{"compound": "Ba3MgRu2O9", "space_group": "No. 194", "method": "DFT-r2SCAN", "u_rms,∥c(Ba, 298 K) [Å]": 0.087, "root mean square atomic displacement (Ba, ⊥ c, 298 K) [Å]": 0.079, "u_rms,∥c(Mg, 298 K) [Å]": 0.071, "root mean square atomic displacement (Mg, ⊥ c, 298 K) [Å]": 0.072, "u_rms,∥c(Ru, 298 K) [Å]": 0.058, "root mean square atomic displacement (Ru, ⊥ c, 298 K) [Å]": 0.058}
{"compound": "W2SeS3", "space_group": "No. 6", "method": "r2SCAN+rVV10", "root-mean-square displacement of tungsten atoms along a at 298 K [Å]": 0.056, "√⟨u_b²⟩ of W at 298 K [Å]": 0.056, "u_rms,∥c(W, 298 K) [Å]": 0.072, "root-mean-square displacement of selenium atoms along a at 298 K [Å]": 0.069, "√⟨u_b²⟩ of Se at 298 K [Å]": 0.068, "u_rms,∥c(Se, 298 K) [Å]": 0.077}
{"compound": "Rb2KNi2F7", "space_group": "I4/mmm", "method": "r2SCAN+U", "u_rms,∥c(F, 298 K) [Å]": 0.108, "root mean square atomic displacement (F, ⊥ c, 298 K) [Å]": 0.110}
{"compound": "LaTiGe3", "space_group": "No. 194", "method": "DFT-r2SCAN", "u_rms,∥c(La, 298 K) [Å]": 0.083, "root mean square atomic displacement (La, ⊥ c, 298 K) [Å]": 0.077, "u_rms,∥c(Ti, 298 K) [Å]": 0.066, "root mean square atomic displacement (Ti, ⊥ c, 298 K) [Å]": 0.068, "u_rms,∥c(Ge, 298 K) [Å]": 0.086, "root mean square atomic displacement (Ge, ⊥ c, 298 K) [Å]": 0.073}